formula & symmetry & system & method & remark & a$_{iso}$(¹⁷O) [MHz] & ¹⁷O anisotropic HFCC A$_{aniso}$ (A∥ = A$_{iso}$ + 2A_aniso) [MHz] & eQV_zz/h at the ¹⁷O nucleus [MHz] & asymmetry parameter η & net unpaired spin inside the atomic Voronoi polyhedron [electrons] & atomic s spin population ρ$_{s}$ (PAW sphere) [electrons] \\
\hline
polar orthorhombic HfO$_{2}$ & #29 & (La$_{Hf}$–Si$_{Hf}$) defect complex, charge 0, spin 1/2, about C1 symmetry, nucleus: O with 1 O at 2.09 Å and 3 Hf at 2.14 to 2.23 Å, with the most spin & HSE06 & a lower, rearranged state exists; the electron may be partly the host's own & -73.6 & -101 & -10.3 & 0.22 & 0.635 & 0.013 \\